DFT results

Compound	Space group	Theory	Density of states within about 0.4 eV of the Fermi level [states/eV per atom]
Ca3Ga3GePd2	P31m, no. 157	HSE12s	0.315